First-principles data

## methylated amorphous SiO2 (a model of SiOCH), with 2.8 Si-CH3 and 1.4 OH per nm², tricarbonyl(2,3-dimethylbutadiene)ruthenium adsorbed on a full inhibitor layer of acetic acid (bound by AcOH + OH* → C2H3O2* + H2O; 0.7 per nm²), 1.45 nm² cell
transition-state theory on r2SCAN+rVV10 results
remark: not checked against measurements; one patch of a glass that a learned potential made; the slab may have a lower form; with estimated vibrations
log10 of the molecular desorption rate constant in s⁻¹ at 150 °C: 12.7

## clean Ru(0001) surface, (cyclopentadienyl)trimethoxohafnium adsorbed on a full inhibitor layer of butanethiol (bound by BuSH → C4H9S* + ½ H2; 5.7 per nm²), supercell area of 1.57 nm²
transition-state theory on optB88-vdW//r2SCAN+rVV10 results
remark: not checked against measurements; with estimated vibrations
log10 of the molecular desorption rate constant in s⁻¹ at 150 °C: 11.2
log10 of the molecular desorption rate constant in s⁻¹ at 250 °C: 12.6

## clean Cu(111) surface, HfCl4 adsorbed on a full inhibitor layer of hexanethiol (bound by HexSH → C6H13S* + ½ H2; 6.1 per nm²), less one molecule per cell,, supercell area of 1.48 nm²
transition-state theory on rev-vdW-DF2//r2SCAN+rVV10 results
remark: not checked against measurements; with estimated vibrations
log10 of the molecular desorption rate constant in s⁻¹ at 150 °C: 12.7

## pristine TiN(100), bis(ethylcyclopentadienyl)ruthenium adsorbed on a full inhibitor layer of isopropanol (bound by iPrOH → C3H7O* + ½ H2; 5.0 per nm²), supercell area of 1.78 nm²
transition-state theory on r2SCAN+rVV10 results
remark: not checked against measurements; its electronic state is in doubt; with estimated vibrations
log10 of the molecular desorption rate constant in s⁻¹ at 150 °C: 12.7

## a-Ta2O5 with a surface OH coverage of 4.7 per nm², tetrakis(dimethylamido)hafnium adsorbed on a full inhibitor layer of aniline (bound by aniline + OH* → C6H6N* + H2O; 3.9 per nm²), supercell area of 1.27 nm²
transition-state theory on rev-vdW-DF2//r2SCAN+rVV10 results
remark: not checked against measurements; one patch of a glass that a learned potential made; the slab has a lower form; with estimated vibrations
log10 of the molecular desorption rate constant in s⁻¹ at 150 °C: 12.5

## bare Mo(110), bis(tert-butylimido)bis(dimethylamido)molybdenum adsorbed on a full inhibitor layer of butylphosphonic acid (bound by BuPO3H2 → PC4H10O3* + ½ H2; 5.9 per nm²), less one molecule per cell,, 1.54 nm² cell
transition-state theory on optB88-vdW//r2SCAN+rVV10 results
remark: not checked against measurements; the reference layer relaxed to a lower form; with estimated vibrations
log10 of the molecular desorption rate constant in s⁻¹ at 150 °C: 10.1
log10 of the molecular desorption rate constant in s⁻¹ at 250 °C: 12.0

## amorphous Al2O3 with 7.2 OH per nm², bis(tert-butylimido)bis(dimethylamido)molybdenum adsorbed on a full inhibitor layer of bis(dimethylamino)dimethylsilane (bound by SiMe2(NMe2)2 + H* → SiC4H12N* + C2H7N; 1.8 per nm²), 1.11 nm² cell
transition-state theory on optB88-vdW//r2SCAN+rVV10 results
remark: not checked against measurements; crowded by its periodic images; one patch of a glass that a learned potential made; the slab has a lower form; with estimated vibrations
log10 of the molecular desorption rate constant in s⁻¹ at 150 °C: 9.5
log10 of the molecular desorption rate constant in s⁻¹ at 250 °C: 11.5
log10 of the molecular desorption rate constant in s⁻¹ at 350 °C: 12.8

## hydroxylated monoclinic ZrO2(-111), with 4.5 bridging OH per nm², bis(ethylcyclopentadienyl)ruthenium adsorbed on a full inhibitor layer of bis(dimethylamino)dimethylsilane (bound by SiMe2(NMe2)2 + H* → SiC4H12N* + C2H7N; 2.3 per nm²), 1.33 nm² cell
transition-state theory on r2SCAN+rVV10 results
remark: not checked against measurements; the reference layer relaxed to a lower form; with estimated vibrations
log10 of the molecular desorption rate constant in s⁻¹ at 150 °C: 12.6

## clean W(110) surface, tetrakis(tert-butoxo)hafnium adsorbed on a full inhibitor layer of acetic acid (bound by AcOH → C2H3O2* + ½ H2; 7.4 per nm²), less one molecule per cell,, supercell area of 1.48 nm²
transition-state theory on optB88-vdW//r2SCAN+rVV10 results
remark: not checked against measurements; with estimated vibrations
log10 of the molecular desorption rate constant in s⁻¹ at 150 °C: 11.5

## wurtzite-structure (B4) CoO(0001) with 5.7 bridging OH per nm², standing in for the native oxide of cobalt, bis(ethylcyclopentadienyl)ruthenium adsorbed on a full inhibitor layer of butanethiol (bound by BuSH + OH* → C4H9S* + H2O; 5.7 per nm²), less one molecule per cell,, supercell area of 1.40 nm²
transition-state theory on optB88-vdW//r2SCAN+rVV10 results
remark: not checked against measurements; this method nearly closes the oxide's gap; with estimated vibrations
log10 of the molecular desorption rate constant in s⁻¹ at 150 °C: 10.0
log10 of the molecular desorption rate constant in s⁻¹ at 250 °C: 11.6
log10 of the molecular desorption rate constant in s⁻¹ at 350 °C: 12.6

## β-Si3N4(0001) with mixed OH/NH termination (6.0 and 6.0 groups per nm², respectively), tetrakis(tert-butoxo)hafnium adsorbed, supercell area of 1.50 nm²
transition-state theory on rev-vdW-DF2//r2SCAN+rVV10 results
remark: not checked against measurements; the slab has a lower form
log10 of the molecular desorption rate constant in s⁻¹ at 150 °C: 12.4

## OH-functionalized 4H-SiC(0001) with one group on each top-layer Si atom, tetrakis(dimethylamido)hafnium adsorbed, supercell area of 0.98 nm²
transition-state theory on r2SCAN+rVV10 results
remark: not checked against measurements; on the hexagonally stacked one of this polytype's two terraces
log10 of the molecular desorption rate constant in s⁻¹ at 150 °C: 12.4

## Si(100)-(2×1), with one Cl on each dimer atom, AsH3 adsorbed, 1.18 nm² cell
transition-state theory on optB88-vdW//r2SCAN+rVV10 results
remark: not checked against measurements
log10 of the molecular desorption rate constant in s⁻¹ at 150 °C: 12.7
log10 of the molecular desorption rate constant in s⁻¹ at 250 °C: 13.0
log10 of the molecular desorption rate constant in s⁻¹ at 350 °C: 13.1
log10 of the molecular desorption rate constant in s⁻¹ at 450 °C: 13.1

## a-InGaZnO4 with a surface OH coverage of 6.9 per nm², tetrakis(dimethylamido)hafnium adsorbed on a full inhibitor layer of (dimethylamino)trimethylsilane (bound by SiMe3(NMe2) + H* → SiC3H9* + C2H7N; 3.4 per nm²), less one molecule per cell,, supercell area of 1.16 nm²
transition-state theory on rev-vdW-DF2//r2SCAN+rVV10 results
remark: not checked against measurements; one patch of a glass that a learned potential made; the slab has a lower form; with estimated vibrations
log10 of the molecular desorption rate constant in s⁻¹ at 150 °C: 12.2

## a-HfO2 with a surface OH coverage of 6.7 per nm², (cyclopentadienyl)tris(dimethylamido)hafnium adsorbed on a full inhibitor layer of pivalic acid (bound by tBuCOOH + OH* → C5H9O2* + H2O; 3.3 per nm²), supercell area of 1.19 nm²
transition-state theory on HSE06-D3(BJ)//r2SCAN+rVV10 results
remark: not checked against measurements; one patch of a glass that a learned potential made; with estimated vibrations
log10 of the molecular desorption rate constant in s⁻¹ at 150 °C: 12.2

## NH2/NH3-terminated AlN(0001), with NH2 on 3/4 and NH3 on 1/4 of the topmost Al atoms, bis(acetylacetonato)dicarbonylruthenium adsorbed, supercell area of 1.00 nm²
transition-state theory on rev-vdW-DF2//r2SCAN+rVV10 results
remark: not checked against measurements; crowded by its periodic images; the polar slab has an unscreened field
log10 of the molecular desorption rate constant in s⁻¹ at 150 °C: 12.8